Calculated properties

SevenNet-l3i5+D3(BJ) (machine-learned potential) gives ZnLiNO<sub>4</sub> in I-4 a B<sub>0</sub> of 74 GPa.
MACE-MPA-0 (machine-learned potential) gives Sr<sub>2</sub>Ba<sub>2</sub>P<sub>2</sub>O in I4/mmm a B<sub>0</sub> of 49 GPa.
MACE-MPA-0 (machine-learned potential) predicts that PdPtZr<sub>2</sub> in Amm2 has a B<sub>0</sub> of 134 GPa.
PET-MAD-S 1.6 (machine-learned potential) predicts that PbTaO3 in Pm-3m has a B<sub>0</sub> of 196 GPa.